Computed values

According to r²SCAN-D4//ωB97X-D3(BJ), the product complex of the gas-phase protolysis WH2Cp2 + HBr → WH2CpBr + CpH (singlet) (remark: not checked against measurements) has a H(298 K) − ΣH(free reactants, 298 K) of -22.8 kJ/mol. According to PW6B95-D3(BJ)//ωB97X-D3(BJ), the product complex of the gas-phase protolysis Rh(CH2CHCHCH2)Cp + CH3OH → Rh(CH2CHCHCH2)(CH3O) + CpH (singlet) (remark: not checked against measurements) has a H(298 K) − ΣH(free reactants, 298 K) of 100.8 kJ/mol. At the PW6B95-D3(BJ)//ωB97X-D3(BJ) level, the reactant-side complex (gas-phase ligand exchange, PtHF$_{5}$ + AlH$_{3}$ → PtH$_{2}$F$_{4}$ + AlH$_{2}$F) (triplet) (remark: not checked against measurements; a species has a lower, rearranged form; strong spin-orbit coupling is left out) shows a H(298 K) − ΣH(free reactants, 298 K) of -400.1 kJ/mol. According to PW6B95-D3(BJ)//ωB97X-D3(BJ), the reactant-side complex (gas-phase ligand exchange, MoF$_{5}$ + AlH(CH$_{3}$)$_{2}$ → MoHF$_{4}$ + Al(CH$_{3}$)$_{2}$F) (doublet) (remark: not checked against measurements) has a H(298 K) − ΣH(free reactants, 298 K) of -137.1 kJ/mol. At the PBE0-D3(BJ)//ωB97X-D3(BJ) level, the product complex of the gas-phase protolysis Rh(hfac)(CO)2 + CH3CH(CH3)OH → Rh(CH3CH(CH3)O)(CO)2 + Hhfac (singlet; Hhfac: hexafluoroacetylacetone (enol), hfac: hexafluoroacetylacetonate) (remark: not checked against measurements) shows a H(298 K) − ΣH(free reactants, 298 K) of 100.1 kJ/mol. According to PW6B95-D3(BJ)//ωB97X-D3(BJ), the product complex of the gas-phase protolysis Rh(CH2CHCHCH2)Cp + CH3CH2OH → Rh(CH2CHCHCH2)(CH3CH2O) + CpH (singlet) (remark: not checked against measurements) has a H(298 K) − ΣH(free reactants, 298 K) of 101.8 kJ/mol. According to ωB97M-V//ωB97X-D3(BJ), the post-reaction complex of the abstraction Ti(CH$_{3}$)Cl$_{3}$ + CH$_{3}$ → Ti(CH$_{3}$)Cl$_{2}$ + CH$_{3}$Cl in the gas phase (doublet) (remark: not checked against measurements) has a H(298 K) − ΣH(free reactants, 298 K) of -17.9 kJ/mol. According to PW6B95-D3(BJ)//ωB97X-D3(BJ), the product complex of the gas-phase protolysis TaCp(CO)4 + HI → TaI(CO)4 + CpH (singlet) (remark: not checked against measurements) has a H(298 K) − ΣH(free reactants, 298 K) of -8.7 kJ/mol. According to PW6B95-D3(BJ)//ωB97X-D3(BJ), the product complex of the gas-phase protolysis TaH2Cp2I + HI → TaHCp2I2 + H2 (singlet) (remark: not checked against measurements) has a H(298 K) − ΣH(free reactants, 298 K) of -84.4 kJ/mol. According to ωB97M-V//ωB97X-D3(BJ), the product complex of the gas-phase protolysis Pt(CH2CHCH2)2 + CH3C(O)OH → Pt(CH2CHCH2)(CH3C(O)O) + CH3CHCH2 (singlet) (remark: not checked against measurements) has a H(298 K) − ΣH(free reactants, 298 K) of -53.1 kJ/mol. According to PBE0-D3(BJ)//ωB97X-D3(BJ), an intermediate formed en route from RuF₅ and Si₂Cl₆ to Ru(SiCl₃)F₄ and SiCl₃F in the gas phase (quartet, reactive bonds: old Ru-F and new Si-F only) (remark: not checked against measurements) has a H(298 K) − ΣH(free reactants, 298 K) of -111.6 kJ/mol. According to PBE0-D3(BJ)//ωB97X-D3(BJ), an intermediate of the gas-phase ligand exchange Ru(acac)2(CO)2 + BH3 → RuH(acac)(CO)2 + BH2OC(CH3)(CHC(CH3)(O)) (singlet, with both the old and the new bonds; acac: acetylacetonate) (remark: not checked against measurements) has a H(298 K) − ΣH(free reactants, 298 K) of -110.1 kJ/mol. At the r²SCAN-D4//ωB97X-D3(BJ) level, the pre-reactive complex of the abstraction TiCl$_{4}$ + GeH$_{3}$ → TiCl$_{3}$ + GeH$_{3}$Cl in the gas phase (doublet) (remark: not checked against measurements) shows a H(298 K) − ΣH(free reactants, 298 K) of -2.0 kJ/mol. According to PBE0-D3(BJ)//ωB97X-D3(BJ), the reactant complex of the gas-phase insertion AlH(CH3)2 + SiHCl → AlH(SiHClCH3)(CH3) (singlet) (remark: not checked against measurements) has a H(298 K) − ΣH(free reactants, 298 K) of -175.0 kJ/mol. According to ωB97M-V//ωB97X-D3(BJ), the reactant complex of the gas-phase protolysis InCl2I + HI → InClI2 + HCl (singlet) (remark: not checked against measurements) has a H(298 K) − ΣH(free reactants, 298 K) of -29.1 kJ/mol. According to PW6B95-D3(BJ)//ωB97X-D3(BJ), the reactant complex of the gas-phase oxidative addition Rh(hfac)(CO) + HCl → RhH(hfac)Cl(CO) (singlet; hfac: hexafluoroacetylacetonate) (remark: not checked against measurements) has a H(298 K) − ΣH(free reactants, 298 K) of -82.7 kJ/mol.